formula, symmetry, case, method, remark, result
(010) NbTiZrN3 surface, C2/c, 9.3 Å film, r²SCAN, -, avg. NN distance r_NN 2.110 angstrom; slab thickness between the outermost nuclei 7.738 angstrom; minimum interatomic distance 2.028 angstrom
CdZn11S2Se10, P1, middle pair, vdW-DF-cx, doubtful: it includes the strain energy of another functional's geometry, E(pair) − E(isolated defects) -0.073 eV
gahnite (zinc aluminate), -, "substitutional Rh on the Al site, 1 in 8", PBEsol, -, calculated largest gap near E_F 2.176 eV; calculated highest occupied to lowest unoccupied eigenvalue gap 2.176 eV
GaIn5P3As3, Pm, "neutral Ga self-interstitial, 24-atom cell", r²SCAN, -, calculated highest occupied to lowest unoccupied eigenvalue gap 0.000 eV
Ni4Co, R-3m, -, SevenNet-0 (machine-learned potential), -, Hill shear modulus 71.14 GPa; Young's modulus (Voigt–Reuss–Hill average) 190.9 GPa; C11 320.2 GPa; C12 159.4 GPa; C13 128.1 GPa; C33 335.8 GPa
Al7Ag, R-3m, -, EAM (force field), -, bulk modulus B 84 GPa
Ag6SnSb, P4/mmm, "neutral Sn vacancy, 32-atom cell, from the pure elements", MACE-MPA-0 (machine-learned potential), -, ΔE_f 0.84 eV
SnSi6CGe6, P1, "neutral Si monovacancy (site 3 of 6), 28-atom cell", PBEsol, doubtful: it relaxed to a cell whose proportions differ from the given one's by over 8%, "near-Fermi-level density of states (DOS, window half-width ≈ 0.4 eV) 0.222 states/eV per atom"
Hf2Ni2GaBi, Fdd2, "As substituting for Bi, 1 in 4", SCAN+rVV10, doubtful: it includes the strain energy of another functional's geometry, substitution energy E_sub -1.21 eV
(110) Ga3Co4Ge surface, P4/mmm, 6.0 Å film, r²SCAN, -, total magnetic moment per atom 0.36 Bohr magnetons per atom
ZnCuNiRh, F-43m, -, BLYP, -, "near-Fermi-level density of states (DOS, window half-width ≈ 0.4 eV) 1.264 states/eV per atom"
Ni3CoCa2As4, P-4m2, "neutral Co antisite on the As site (site 1 of 3), 30-atom cell", PBEsol, -, "near-Fermi-level density of states (DOS, window half-width ≈ 0.4 eV) 0.660 states/eV per atom; spin polarization near E_F -18.80 %; total spin moment m_s of the cell 5.859 μ_B; largest on-site spin moment 1.458 μ_B"
Ir2Ru3, P-6m2, "substitutional Mn on the Ir site (site 2 of 2), 8.33% Mn", PBEsol, -, "near-Fermi-level density of states (DOS, window half-width ≈ 0.4 eV) 0.875 states/eV per atom"
AuLaS2, Pc, "substitutional Se on the S site (next to 2 Au), 1 in 16", PBEsol, -, calculated largest gap near E_F 1.589 eV; calculated highest occupied to lowest unoccupied eigenvalue gap 1.589 eV
(100) Zn3Pt surface, Pmmn, 6.5 Å film, MACE-MPA-0 (machine-learned potential), -, surface energy σ 0.85 J/m^2
NbLaNaKO5, P4/nmm, "substitutional Sn on the Nb site, 1 in 4", r²SCAN, -, lattice parameter a 5.794 angstrom; unit-cell edge length c 8.369 angstrom; average distance from the impurity site to the 5 nearest atoms 2.019 angstrom; atomic volume change ΔΩ/Ω_0 1.119 %